Computed values

With r²SCAN, we obtain for As15 O24 Y1 in Pm a density of 3.80 g/cm³, an energy above competing phases of 80 meV/atom and a cohesive energy of 4.25 eV/atom.
With r²SCAN, we obtain for In1 N1 Sc2 in P6_3/mmc a density of 5.30 g/cm³, an energy above competing phases of 40 meV/atom, a cohesive energy of 5.14 eV/atom and a states at Fermi level of 0.54 per eV per atom.
With r²SCAN, we obtain for B2 Ba1 Hf1 O6 in R-3c a density of 5.53 g/cm³, an energy above competing phases of -35 meV/atom and a cohesive energy of 6.99 eV/atom.
Calculations on Ca2(Se2O5)(SeO3) in P-1 with r²SCAN yield a density of 3.78 g/cm³, an energy above competing phases of -9 meV/atom and a cohesive energy of 4.40 eV/atom.
With r²SCAN, we obtain for Al1 Co5 Mn6 in Cmmm a density of 7.48 g/cm³, an energy above competing phases of 71 meV/atom, a cohesive energy of 4.08 eV/atom and a states at Fermi level of 0.73 per eV per atom.
With r²SCAN, we obtain for Nb10Ge6S in P-31m a density of 8.30 g/cm³, a cohesive energy of 5.95 eV/atom and a states at Fermi level of 0.458 per eV per atom.
With r²SCAN, we obtain for ordered Hf0.75Zr0.25N in Pm-3m a density of 12.13 g/cm³, an energy above competing phases of 53 meV/atom, a cohesive energy of 7.43 eV/atom and a states at Fermi level of 0.30 per eV per atom.
Calculations on tetragonal ZrOS in P4/nmm with r²SCAN yield a density of 5.60 g/cm³, an energy above competing phases of 29 meV/atom and a cohesive energy of 6.60 eV/atom. Experimentally, ZrOS (phase not stated) has a density of 4.87 g/cm³.